Relaxed structures from a DFT study of Ta on Se's site in free-standing monolayer 2H-WSe2

They can include metastable forms and reference structures, such as a clean host or a free molecule. Learned potentials proposed many of the starting structures, and made any amorphous part.

A slab (Se71TaW36, charge -1, net moment 2 μB), relaxed in r2SCAN+rVV10:
108
Lattice="19.7951 0 0 -9.8975 17.143 0 0 0 19" pbc="T T F"
Se 1.645 4.914 7.731
Se 8.114 16.118 7.731
Se 0.061 1.869 7.811
Se 3.349 1.877 7.84
Se -8.199 16.16 7.84
Se 6.61 1.911 7.926
Se 9.909 1.908 7.944
Se 13.213 1.909 7.93
Se 16.534 1.899 7.9
Se -1.626 4.732 7.9
Se 14.874 4.746 7.942
Se 4.964 4.762 7.889
Se 8.269 4.756 7.927
Se 11.57 4.754 7.945
Se -3.295 7.603 7.93
Se 6.61 7.619 7.904
Se 9.917 7.608 7.93
Se 13.215 7.602 7.945
Se -0.018 7.664 7.888
Se 3.308 7.665 7.874
Se -4.946 10.465 7.944
Se -1.664 10.49 7.924
Se 1.633 10.501 7.899
Se 4.939 10.482 7.893
Se 8.254 10.466 7.904
Se 11.562 10.461 7.927
Se -6.598 13.319 7.926
Se -3.309 13.335 7.941
Se -0.02 13.345 7.926
Se 3.269 13.335 7.899
Se 6.563 13.303 7.874
Se 9.904 13.32 7.889
Se -4.925 16.177 7.911
Se -1.656 16.199 7.941
Se 1.63 16.196 7.924
Se 4.901 16.183 7.888
W 1.728 3.026 9.387
W 9.791 16.991 9.387
W 0.032 5.734 9.515
W 3.278 5.747 9.51
W 1.651 8.593 9.55
W 4.931 14.274 9.55
W 8.209 14.287 9.51
W 6.597 17.105 9.515
W 6.584 0.007 9.598
W 9.896 0.001 9.603
W -1.519 2.782 9.55
W 14.888 2.832 9.585
W 4.929 2.855 9.555
W 8.25 2.86 9.599
W 11.567 2.851 9.607
W -3.257 5.69 9.585
W 6.604 5.716 9.567
W 9.91 5.709 9.599
W 13.223 5.699 9.608
W -4.934 8.557 9.607
W -1.654 8.582 9.581
W 4.95 8.583 9.557
W 8.253 8.568 9.576
W 11.558 8.563 9.599
W -3.301 11.429 9.603
W -0.008 11.437 9.584
W 3.29 11.434 9.564
W 6.589 11.422 9.557
W 9.898 11.422 9.567
W 13.195 11.425 9.599
W -8.256 14.303 9.555
W -4.962 14.294 9.598
W -1.66 14.291 9.602
W 1.638 14.288 9.584
W -6.573 17.128 9.553
W 3.288 17.141 9.581
Ta 0.472 1.633 11.143
Se 3.196 1.922 11.208
Se 6.568 1.924 11.249
Se 16.616 1.854 11.212
Se -1.546 4.684 11.212
Se 1.64 4.788 11.187
Se 4.919 4.781 11.198
Se 0.012 7.617 11.21
Se 3.295 7.624 11.207
Se 6.591 7.621 11.229
Se 1.65 10.478 11.234
Se 4.944 10.479 11.226
Se 8.242 10.481 11.229
Se -6.63 13.35 11.249
Se 3.298 13.332 11.234
Se 6.592 13.334 11.207
Se 9.866 13.349 11.198
Se 4.957 16.181 11.21
Se 8.221 16.185 11.187
Se -8.315 16.27 11.208
Se 9.903 1.907 11.266
Se 13.236 1.892 11.257
Se 14.9 4.731 11.256
Se 8.24 4.769 11.253
Se 11.564 4.756 11.269
Se -3.269 7.591 11.257
Se 9.896 7.619 11.255
Se 13.21 7.607 11.269
Se -4.948 10.47 11.266
Se -1.645 10.476 11.257
Se 11.537 10.479 11.253
Se -3.313 13.338 11.264
Se -0.004 13.335 11.255
Se -4.961 16.197 11.263
Se -1.661 16.2 11.264
Se 1.652 16.187 11.257

A slab (Se71TaW36, charge -1), relaxed in HSE06:
108
Lattice="19.7233 0 0 -9.8616 17.0809 0 0 0 19" pbc="T T F"
Se 1.658 4.966 7.711
Se 8.086 16.037 7.75
Se 3.284 1.871 7.926
Se 16.489 1.885 7.923
Se -1.583 4.71 7.938
Se 8.237 4.733 7.943
Se 4.94 4.756 7.905
Se -3.27 7.567 7.948
Se 6.589 7.591 7.909
Se 9.888 7.567 7.94
Se -0.014 7.665 7.901
Se 3.301 7.672 7.883
Se 8.224 10.413 7.909
Se 11.528 10.404 7.937
Se -1.661 10.465 7.939
Se 1.623 10.486 7.905
Se 4.918 10.454 7.895
Se 6.527 13.243 7.876
Se 9.865 13.242 7.906
Se -0.03 13.312 7.94
Se 3.25 13.299 7.908
Se -8.157 16.043 7.862
Se -4.934 16.124 7.948
Se 1.619 16.148 7.941
Se 4.889 16.127 7.907
Se 0.105 1.829 7.963
Se 6.557 1.912 7.954
Se 9.867 1.903 7.961
Se 13.173 1.902 7.953
Se 11.538 4.729 7.96
Se 14.843 4.718 7.97
Se 13.179 7.56 7.96
Se -4.921 10.415 7.959
Se -6.569 13.249 7.951
Se -3.305 13.292 7.959
Se -1.668 16.151 7.966
W 1.718 3.177 9.444
W 9.774 16.81 9.423
W 0.08 5.759 9.534
W 3.283 5.775 9.528
W 8.161 14.193 9.522
W 6.578 17.033 9.538
W 6.54 0.013 9.623
W 9.851 0.008 9.618
W -1.542 2.771 9.589
W 8.213 2.848 9.614
W 11.525 2.838 9.622
W 14.849 2.808 9.608
W 4.898 2.875 9.583
W -3.221 5.669 9.607
W 6.579 5.702 9.576
W 9.88 5.68 9.608
W 13.185 5.668 9.623
W -4.906 8.515 9.619
W 8.227 8.527 9.578
W 11.523 8.517 9.607
W -1.645 8.566 9.594
W 1.647 8.594 9.558
W 4.942 8.571 9.559
W -3.292 11.393 9.616
W -0.01 11.412 9.593
W 3.277 11.405 9.567
W 6.562 11.373 9.557
W 9.863 11.353 9.573
W 13.152 11.358 9.613
W -4.945 14.236 9.621
W -1.664 14.246 9.617
W 1.626 14.246 9.593
W 4.911 14.218 9.557
W 11.492 14.207 9.581
W -6.598 17.013 9.601
W 3.277 17.077 9.596
Ta 0.559 1.604 11.008
Se 16.554 1.826 11.246
Se 3.176 1.916 11.212
Se -1.506 4.687 11.225
Se 4.904 4.794 11.217
Se 1.671 4.879 11.249
Se 0.02 7.628 11.223
Se 3.296 7.644 11.214
Se 6.57 7.601 11.231
Se 8.207 10.427 11.229
Se 1.646 10.464 11.24
Se 4.925 10.452 11.227
Se 3.282 13.29 11.237
Se 6.553 13.264 11.215
Se 9.812 13.258 11.208
Se 4.938 16.112 11.221
Se 8.177 16.066 11.203
Se 6.53 1.929 11.265
Se 9.862 1.903 11.278
Se 13.189 1.881 11.27
Se 11.527 4.734 11.279
Se 14.86 4.709 11.267
Se 8.21 4.754 11.259
Se -3.245 7.565 11.27
Se 9.863 7.583 11.257
Se 13.17 7.569 11.277
Se -4.924 10.419 11.277
Se 11.496 10.419 11.26
Se -1.638 10.452 11.265
Se -6.599 13.266 11.265
Se -3.302 13.289 11.28
Se -0.008 13.298 11.264
Se -8.283 16.121 11.258
Se -4.954 16.131 11.289
Se -1.664 16.148 11.277
Se 1.641 16.133 11.266

A slab (Se71TaW36, charge -1, net moment 2 μB), relaxed in HSE06:
108
Lattice="19.7233 0 0 -9.8616 17.0809 0 0 0 19" pbc="T T F"
Se 1.645 4.901 7.714
Se 8.083 16.052 7.715
Se 0.026 1.883 7.767
Se 3.309 1.856 7.859
Se 6.576 1.898 7.919
Se 9.869 1.9 7.928
Se 13.16 1.903 7.915
Se 16.457 1.891 7.876
Se -1.627 4.731 7.875
Se 4.944 4.736 7.875
Se 8.234 4.735 7.917
Se 11.524 4.739 7.931
Se 14.814 4.732 7.925
Se -3.287 7.579 7.916
Se -0.015 7.641 7.868
Se 3.299 7.632 7.865
Se 6.588 7.589 7.892
Se 9.88 7.581 7.917
Se 13.163 7.578 7.931
Se -4.929 10.431 7.928
Se 4.927 10.441 7.88
Se 8.227 10.428 7.892
Se 11.522 10.429 7.917
Se -1.654 10.451 7.907
Se 1.633 10.461 7.883
Se -6.575 13.284 7.919
Se -3.287 13.278 7.927
Se -0.013 13.293 7.908
Se 3.262 13.283 7.883
Se 6.546 13.254 7.866
Se 9.876 13.277 7.875
Se -8.171 16.134 7.859
Se -4.863 16.093 7.855
Se -1.638 16.135 7.927
Se 1.628 16.135 7.907
Se 4.88 16.12 7.868
W 1.654 3.02 9.377
W 9.717 16.985 9.378
W -1.535 2.785 9.514
W 4.904 2.851 9.543
W 0.036 5.722 9.491
W 3.275 5.718 9.497
W 1.644 8.562 9.531
W 4.936 8.551 9.542
W 3.284 11.389 9.547
W 6.568 11.378 9.542
W 4.913 14.223 9.532
W 8.191 14.233 9.498
W 11.487 14.255 9.543
W -6.449 17.009 9.54
W 6.567 17.035 9.491
W 9.867 0.001 9.584
W 8.218 2.843 9.583
W 11.52 2.841 9.589
W 14.829 2.826 9.566
W -3.25 5.672 9.566
W 6.574 5.693 9.553
W 9.872 5.689 9.583
W 13.171 5.681 9.591
W -4.919 8.53 9.589
W 8.225 8.537 9.561
W 11.514 8.534 9.583
W -1.644 8.551 9.561
W -6.571 11.389 9.584
W -3.285 11.382 9.584
W -0.003 11.393 9.564
W 9.862 11.388 9.553
W -4.924 14.248 9.581
W -1.643 14.234 9.583
W 1.637 14.233 9.564
W -3.296 17.068 9.581
W 3.278 17.076 9.561
Ta 0.408 1.662 11.128
Se 16.545 1.843 11.183
Se 3.164 1.897 11.167
Se 6.539 1.908 11.226
Se 9.865 1.898 11.246
Se 13.185 1.885 11.233
Se -1.542 4.679 11.184
Se 8.208 4.748 11.232
Se 11.519 4.739 11.248
Se 14.84 4.717 11.234
Se 1.629 4.778 11.168
Se 4.9 4.758 11.188
Se -3.258 7.567 11.233
Se 0.013 7.591 11.187
Se 3.284 7.594 11.185
Se 6.568 7.592 11.211
Se 9.861 7.592 11.236
Se 13.161 7.583 11.248
Se -4.929 10.435 11.246
Se -1.634 10.435 11.235
Se 1.649 10.438 11.212
Se 4.929 10.439 11.208
Se 8.214 10.443 11.212
Se 11.497 10.446 11.232
Se -6.601 13.311 11.226
Se -3.289 13.281 11.242
Se 0.004 13.282 11.234
Se 3.29 13.281 11.212
Se 6.571 13.287 11.185
Se 9.834 13.305 11.188
Se -1.641 16.135 11.242
Se 1.651 16.125 11.235
Se 4.938 16.121 11.188
Se 8.182 16.127 11.169
Se -8.279 16.24 11.168
Se -4.896 16.112 11.286

A slab (Se71TaW36, charge -1), relaxed in HSE06:
108
Lattice="19.7233 0 0 -9.8616 17.0809 0 0 0 19" pbc="T T F"
Se 1.655 4.969 7.709
Se 8.083 16.039 7.746
Se 3.279 1.872 7.928
Se 16.484 1.887 7.919
Se -1.588 4.713 7.934
Se 8.233 4.735 7.942
Se 4.937 4.758 7.906
Se -3.274 7.569 7.946
Se 6.585 7.593 7.908
Se 9.884 7.569 7.938
Se -0.018 7.668 7.898
Se 3.298 7.674 7.882
Se 8.221 10.415 7.907
Se 11.524 10.406 7.936
Se -1.665 10.467 7.937
Se 1.619 10.488 7.903
Se 4.915 10.456 7.893
Se 6.523 13.245 7.873
Se 9.861 13.244 7.905
Se -0.034 13.315 7.938
Se 3.246 13.301 7.905
Se -8.159 16.044 7.863
Se -4.937 16.126 7.949
Se 4.884 16.129 7.903
Se 1.614 16.15 7.939
Se 0.1 1.832 7.963
Se 6.552 1.914 7.955
Se 9.862 1.906 7.96
Se 13.169 1.904 7.951
Se 11.534 4.731 7.959
Se 14.839 4.721 7.967
Se 13.175 7.562 7.959
Se -4.925 10.417 7.958
Se -6.572 13.25 7.951
Se -3.309 13.294 7.959
Se -1.672 16.154 7.965
W 1.712 3.182 9.444
W 9.77 16.811 9.422
W 0.076 5.762 9.532
W 3.279 5.778 9.528
W 8.156 14.195 9.52
W 6.573 17.035 9.534
W 6.537 0.016 9.624
W 9.848 0.01 9.617
W -1.549 2.774 9.586
W 11.522 2.84 9.62
W 14.845 2.81 9.606
W 4.894 2.877 9.584
W 8.209 2.851 9.615
W -3.224 5.672 9.605
W 6.575 5.705 9.576
W 9.876 5.682 9.608
W 13.181 5.67 9.622
W -4.91 8.517 9.618
W 8.223 8.529 9.577
W 11.519 8.519 9.606
W -1.649 8.568 9.592
W 1.643 8.596 9.556
W 4.938 8.573 9.558
W -3.296 11.395 9.616
W -0.014 11.414 9.591
W 3.273 11.407 9.565
W 6.559 11.375 9.556
W 9.859 11.355 9.572
W 13.148 11.359 9.613
W -4.949 14.238 9.622
W -1.667 14.249 9.617
W 1.622 14.249 9.592
W 4.907 14.219 9.555
W 11.488 14.208 9.581
W -6.601 17.013 9.603
W 3.273 17.079 9.594
Ta 0.551 1.607 11.006
Se 16.55 1.828 11.244
Se 3.17 1.919 11.213
Se -1.51 4.689 11.223
Se 4.901 4.798 11.218
Se 1.666 4.884 11.249
Se 0.016 7.631 11.222
Se 3.292 7.647 11.213
Se 6.567 7.604 11.231
Se 8.203 10.43 11.228
Se 1.642 10.466 11.238
Se 4.922 10.454 11.225
Se 3.278 13.292 11.235
Se 6.549 13.266 11.213
Se 9.807 13.259 11.208
Se 4.934 16.114 11.218
Se 8.171 16.068 11.201
Se 6.527 1.932 11.267
Se 9.859 1.906 11.278
Se 13.185 1.883 11.269
Se 11.523 4.736 11.278
Se 14.857 4.711 11.266
Se 8.207 4.757 11.259
Se -3.249 7.566 11.269
Se 9.86 7.585 11.257
Se 13.166 7.571 11.276
Se -4.927 10.42 11.276
Se 11.491 10.421 11.26
Se -1.642 10.454 11.264
Se -6.603 13.267 11.266
Se -3.305 13.29 11.281
Se -0.011 13.3 11.263
Se -8.287 16.12 11.257
Se -4.956 16.132 11.291
Se 1.638 16.135 11.265
Se -1.667 16.15 11.277

A slab (Se71TaW36, charge -2, net moment 1 μB), relaxed in r2SCAN+rVV10:
108
Lattice="19.7951 0 0 -9.8975 17.143 0 0 0 19" pbc="T T F"
Se 1.659 4.956 7.702
Se 8.082 16.084 7.7
Se 3.358 1.879 7.873
Se 6.611 1.916 7.943
Se 13.221 1.903 7.937
Se 16.55 1.878 7.912
Se -1.601 4.729 7.912
Se 4.968 4.773 7.898
Se 8.277 4.754 7.93
Se -3.286 7.599 7.938
Se 6.615 7.621 7.9
Se 9.926 7.603 7.932
Se -0.015 7.673 7.897
Se 3.312 7.692 7.865
Se -1.668 10.495 7.931
Se 1.625 10.511 7.898
Se 4.932 10.486 7.886
Se 8.255 10.461 7.9
Se 11.568 10.457 7.931
Se -6.603 13.319 7.944
Se 3.256 13.337 7.898
Se 6.541 13.286 7.866
Se 9.897 13.313 7.899
Se -0.031 13.351 7.932
Se -8.199 16.157 7.876
Se -4.927 16.178 7.918
Se 1.624 16.196 7.93
Se 4.894 16.176 7.897
Se 0.12 1.836 7.992
Se 9.914 1.906 7.951
Se 11.584 4.749 7.951
Se 14.896 4.733 7.959
Se 13.227 7.595 7.952
Se -4.942 10.462 7.952
Se -3.318 13.339 7.956
Se -1.664 16.203 7.956
W 1.818 3.155 9.422
W 9.717 16.851 9.423
W 0.066 5.747 9.526
W 3.281 5.795 9.514
W 8.168 14.262 9.514
W 6.603 17.066 9.525
W 6.576 0.005 9.615
W 9.895 0.002 9.612
W -1.555 2.804 9.577
W 11.576 2.846 9.614
W 14.9 2.809 9.595
W 4.936 2.865 9.572
W 8.262 2.862 9.607
W -3.231 5.692 9.596
W 6.615 5.724 9.568
W 9.92 5.705 9.602
W 13.236 5.692 9.615
W -4.925 8.553 9.614
W -1.652 8.59 9.589
W 1.657 8.61 9.551
W 4.954 8.595 9.552
W 8.257 8.567 9.573
W 11.567 8.558 9.602
W -3.302 11.43 9.613
W -0.012 11.444 9.589
W 3.283 11.437 9.562
W 6.58 11.412 9.552
W 9.897 11.41 9.568
W 13.199 11.415 9.608
W -4.965 14.303 9.615
W -1.664 14.294 9.613
W 1.63 14.288 9.589
W 4.918 14.259 9.551
W 11.533 14.296 9.573
W -6.545 17.115 9.584
W 3.281 17.135 9.589
Ta 0.546 1.59 10.968
Se 16.619 1.827 11.229
Se 3.231 1.932 11.226
Se -1.522 4.694 11.231
Se 4.928 4.807 11.202
Se 1.679 4.856 11.234
Se 0.021 7.632 11.214
Se 6.596 7.629 11.226
Se 3.307 7.657 11.213
Se 1.648 10.487 11.237
Se 4.939 10.481 11.224
Se 8.238 10.474 11.226
Se 3.288 13.328 11.237
Se 6.569 13.308 11.213
Se 9.848 13.33 11.202
Se 8.179 16.117 11.236
Se -8.307 16.242 11.224
Se 4.946 16.165 11.214
Se 6.578 1.933 11.26
Se 9.91 1.907 11.274
Se 13.241 1.885 11.267
Se 14.917 4.721 11.257
Se 8.247 4.774 11.256
Se 11.574 4.752 11.273
Se -3.26 7.591 11.267
Se 9.902 7.617 11.253
Se 13.218 7.601 11.274
Se -4.945 10.465 11.275
Se -1.644 10.481 11.266
Se 11.536 10.472 11.256
Se -6.634 13.34 11.261
Se -3.317 13.338 11.275
Se -0.008 13.338 11.264
Se -4.952 16.193 11.3
Se -1.662 16.203 11.275
Se 1.648 16.183 11.265

A slab (Se71TaW36, charge -2, net moment 3 μB), relaxed in r2SCAN+rVV10:
108
Lattice="19.7951 0 0 -9.8975 17.143 0 0 0 19" pbc="T T F"
Se 1.647 4.928 7.725
Se 8.102 16.108 7.726
Se 3.36 1.87 7.834
Se -8.188 16.153 7.834
Se 0.078 1.859 7.918
Se 6.617 1.91 7.93
Se 13.212 1.905 7.939
Se 16.526 1.891 7.902
Se -1.624 4.741 7.902
Se 4.966 4.76 7.897
Se 8.272 4.755 7.931
Se -3.292 7.604 7.939
Se 6.612 7.62 7.904
Se 9.92 7.605 7.931
Se -0.017 7.664 7.905
Se 3.31 7.675 7.871
Se -1.666 10.494 7.936
Se 1.629 10.504 7.907
Se 4.934 10.484 7.895
Se 8.253 10.462 7.904
Se 11.564 10.458 7.931
Se -6.594 13.313 7.931
Se -0.022 13.345 7.936
Se 3.264 13.337 7.907
Se 6.555 13.294 7.871
Se 9.907 13.317 7.897
Se -4.94 16.184 7.942
Se 1.626 16.195 7.936
Se 4.901 16.182 7.905
Se 9.911 1.904 7.954
Se 14.878 4.743 7.956
Se 11.572 4.752 7.952
Se 13.217 7.601 7.952
Se -4.942 10.464 7.954
Se -3.313 13.341 7.957
Se -1.664 16.198 7.957
W 1.813 3.072 9.396
W 9.793 16.894 9.396
W 0.038 5.727 9.526
W 3.28 5.768 9.512
W 8.191 14.274 9.512
W 6.605 17.103 9.526
W 3.292 0.003 9.578
W 6.58 0.018 9.611
W 9.892 -0.001 9.614
W -1.575 2.813 9.567
W 4.937 2.84 9.558
W 11.569 2.849 9.615
W 14.886 2.822 9.595
W 8.253 2.86 9.606
W -3.25 5.697 9.595
W 6.608 5.72 9.567
W 9.911 5.71 9.603
W 13.223 5.698 9.615
W -4.932 8.554 9.615
W -1.657 8.586 9.592
W 1.66 8.597 9.556
W 4.951 8.587 9.557
W 8.258 8.564 9.576
W 11.556 8.56 9.603
W -3.302 11.433 9.614
W -0.009 11.44 9.594
W 3.288 11.434 9.569
W 6.585 11.418 9.557
W 9.896 11.415 9.568
W 13.196 11.421 9.606
W -8.24 14.303 9.558
W -4.974 14.291 9.611
W -1.655 14.288 9.616
W 1.635 14.287 9.594
W 4.931 14.263 9.556
W 3.282 17.14 9.592
Ta 0.487 1.623 11.034
Se 16.605 1.849 11.23
Se -1.548 4.694 11.23
Se 1.663 4.807 11.204
Se 4.923 4.78 11.192
Se 0.017 7.619 11.213
Se 3.304 7.632 11.213
Se 6.593 7.623 11.228
Se 1.651 10.479 11.241
Se 4.944 10.478 11.227
Se 8.241 10.478 11.228
Se 3.297 13.329 11.241
Se 6.589 13.321 11.213
Se 9.868 13.345 11.192
Se 4.957 16.174 11.213
Se 8.215 16.155 11.204
Se 3.209 1.923 11.258
Se 6.572 1.931 11.263
Se 9.903 1.907 11.273
Se 13.233 1.89 11.269
Se 14.9 4.73 11.259
Se 8.24 4.772 11.255
Se 11.563 4.757 11.274
Se -3.269 7.594 11.269
Se 9.897 7.618 11.259
Se 13.208 7.606 11.274
Se -4.949 10.469 11.273
Se -1.646 10.479 11.267
Se 11.533 10.476 11.255
Se -6.635 13.341 11.262
Se -3.318 13.342 11.275
Se -0.002 13.334 11.27
Se -4.973 16.203 11.268
Se -1.667 16.201 11.274
Se 1.648 16.185 11.267
Se -8.31 16.257 11.258

A slab (Se71TaW36, charge +1), relaxed in HSE06:
108
Lattice="19.7233 0 0 -9.8616 17.0809 0 0 0 19" pbc="T T F"
Se 0 1.903 7.695
Se 3.333 1.873 7.86
Se 16.391 1.873 7.859
Se -1.641 4.804 7.859
Se 1.641 4.803 7.859
Se 4.936 4.752 7.946
Se 14.787 4.752 7.946
Se 0 7.638 7.932
Se 9.862 13.284 7.946
Se -8.169 16.112 7.858
Se -4.894 16.115 7.932
Se 4.894 16.115 7.931
Se 8.169 16.111 7.858
Se 6.582 1.907 7.958
Se 9.862 1.906 7.975
Se 13.141 1.907 7.958
Se 8.221 4.751 7.975
Se 11.503 4.751 7.975
Se -3.296 7.6 7.957
Se 3.296 7.6 7.957
Se 6.578 7.597 7.975
Se 9.862 7.596 7.98
Se 13.146 7.597 7.975
Se -4.934 10.44 7.974
Se 4.934 10.44 7.974
Se 8.219 10.439 7.974
Se 11.505 10.439 7.974
Se -1.647 10.452 7.966
Se 1.648 10.452 7.966
Se -6.575 13.28 7.957
Se -3.281 13.281 7.965
Se 0 13.289 7.971
Se 3.281 13.281 7.965
Se 6.575 13.28 7.957
Se -1.634 16.135 7.966
Se 1.634 16.135 7.966
W 0 0.065 9.438
W -1.589 2.821 9.441
W 1.59 2.82 9.441
W 3.292 0.002 9.542
W 16.432 0.002 9.542
W 0 5.704 9.542
W 6.573 0.005 9.615
W 9.862 0.006 9.634
W 13.15 0.005 9.615
W 4.902 2.847 9.591
W 14.822 2.847 9.591
W 8.213 2.852 9.634
W 11.511 2.852 9.634
W -3.269 5.675 9.591
W 3.27 5.674 9.591
W 6.568 5.694 9.63
W 9.862 5.698 9.641
W 13.156 5.694 9.63
W -4.929 8.539 9.634
W -1.644 8.543 9.615
W 1.645 8.543 9.615
W 4.929 8.539 9.634
W 8.218 8.545 9.641
W 11.505 8.545 9.641
W -6.578 11.396 9.634
W -3.289 11.39 9.633
W 0 11.39 9.631
W 3.289 11.39 9.633
W 6.578 11.396 9.634
W 9.862 11.4 9.629
W -4.932 14.238 9.615
W -1.645 14.239 9.631
W 1.645 14.239 9.631
W 4.932 14.238 9.615
W -8.229 14.266 9.59
W 8.229 14.266 9.59
Se 3.185 1.883 11.211
Se 16.54 1.883 11.21
Se -1.576 4.67 11.21
Se 1.576 4.67 11.21
Se -8.253 16.235 11.21
Se 8.254 16.235 11.21
Ta -0.001 1.898 11.265
Se 6.539 1.905 11.274
Se 9.862 1.904 11.296
Se 13.185 1.905 11.274
Se 4.903 4.732 11.267
Se 8.209 4.747 11.298
Se 11.515 4.747 11.298
Se 14.821 4.732 11.267
Se -3.272 7.564 11.274
Se 0 7.571 11.253
Se 3.272 7.564 11.274
Se 6.568 7.589 11.298
Se 9.862 7.596 11.305
Se 13.155 7.589 11.298
Se -4.933 10.442 11.296
Se -1.644 10.433 11.29
Se 1.644 10.433 11.29
Se 4.933 10.442 11.296
Se 8.221 10.452 11.298
Se 11.503 10.452 11.298
Se -6.594 13.319 11.273
Se -3.295 13.294 11.29
Se 0 13.289 11.293
Se 3.296 13.294 11.29
Se 6.595 13.319 11.273
Se 9.862 13.322 11.266
Se -4.953 16.148 11.253
Se -1.651 16.141 11.29
Se 1.652 16.141 11.29
Se 4.953 16.149 11.253

A slab (Se71TaW36, net moment 1 μB), relaxed in HSE06:
108
Lattice="19.7233 0 0 -9.8616 17.0809 0 0 0 19" pbc="T T F"
Se 0.013 1.891 7.697
Se 3.342 1.866 7.831
Se 16.407 1.872 7.841
Se -1.638 4.784 7.84
Se 1.647 4.787 7.831
Se -8.169 16.101 7.836
Se 8.19 16.112 7.838
Se 6.593 1.898 7.922
Se 9.87 1.897 7.939
Se 13.15 1.898 7.925
Se 4.94 4.744 7.917
Se 8.226 4.743 7.944
Se 11.509 4.742 7.943
Se 14.794 4.743 7.911
Se -3.288 7.592 7.922
Se 0.01 7.63 7.89
Se 3.302 7.585 7.932
Se 6.583 7.589 7.947
Se 13.152 7.588 7.942
Se -4.926 10.431 7.938
Se -1.638 10.442 7.929
Se 1.657 10.441 7.933
Se 4.943 10.432 7.947
Se 8.224 10.432 7.947
Se 11.51 10.431 7.943
Se -6.564 13.268 7.92
Se -3.272 13.273 7.927
Se 0.01 13.28 7.933
Se 3.292 13.273 7.933
Se 6.588 13.277 7.933
Se 9.866 13.276 7.917
Se -4.893 16.109 7.899
Se -1.626 16.125 7.928
Se 1.644 16.126 7.93
Se 4.904 16.105 7.891
Se 9.867 7.588 7.951
W 0.014 0.051 9.429
W -1.571 2.807 9.434
W 1.613 2.817 9.417
W 0.002 5.71 9.515
W -6.565 17.073 9.514
W 6.562 17.069 9.518
W 4.918 2.837 9.557
W 8.222 2.841 9.6
W 11.518 2.841 9.6
W 14.823 2.841 9.557
W -3.268 5.672 9.556
W 3.273 5.661 9.564
W 6.573 5.684 9.6
W 9.868 5.689 9.609
W 13.163 5.685 9.596
W -4.92 8.533 9.598
W -1.634 8.535 9.578
W 1.648 8.535 9.582
W 4.935 8.531 9.606
W 8.224 8.536 9.612
W 11.513 8.536 9.609
W -6.568 11.386 9.598
W -3.281 11.382 9.595
W 0.009 11.382 9.594
W 3.296 11.382 9.602
W 6.585 11.389 9.606
W 9.869 11.391 9.599
W -8.215 14.245 9.557
W -4.922 14.227 9.577
W -1.635 14.229 9.593
W 1.652 14.229 9.595
W 4.939 14.234 9.584
W 8.24 14.262 9.566
W -3.278 17.076 9.578
W 0.008 17.077 9.596
W 3.298 17.074 9.579
Se 3.201 1.878 11.176
Se 6.551 1.892 11.239
Se 13.191 1.894 11.239
Se 16.549 1.874 11.172
Se 1.567 4.65 11.185
Se -1.569 4.663 11.17
Se 4.909 4.72 11.236
Se 14.829 4.724 11.234
Se -3.264 7.558 11.238
Se 0.005 7.569 11.225
Se 3.275 7.553 11.243
Se -6.58 13.306 11.239
Se 6.602 13.315 11.244
Se 9.873 13.314 11.237
Se -4.943 16.138 11.216
Se 4.953 16.138 11.228
Se -8.243 16.21 11.176
Se 8.264 16.244 11.186
Ta 0.035 1.905 11.303
Se 9.87 1.892 11.26
Se 8.217 4.735 11.264
Se 11.522 4.736 11.263
Se 6.574 7.579 11.268
Se 9.87 7.587 11.272
Se 13.165 7.581 11.262
Se -4.922 10.433 11.259
Se -1.636 10.425 11.251
Se 1.65 10.425 11.255
Se 4.938 10.434 11.266
Se 8.228 10.444 11.268
Se 11.513 10.443 11.263
Se -3.285 13.284 11.251
Se 0.008 13.281 11.256
Se 3.302 13.286 11.256
Se -1.643 16.13 11.252
Se 1.659 16.132 11.252
